First-principles data

## the gas-phase ligand exchange RhH2Cl + SiH4 → RhH3 + SiH3Cl
ωB97X-D3(BJ) results
new Rh–H bond length in the first product: 1.51 Å
BO_Mayer(Rh–H) of the new bond in product 1: 0.96
q_Rh (Hirshfeld, product 1): 0.23 e
r(Si–Cl) for the bond formed in the second product: 2.05 Å
Si-Cl Mayer BO (bond formed, product 2): 1.13
Hirshfeld charge on Si in the second product: 0.34 e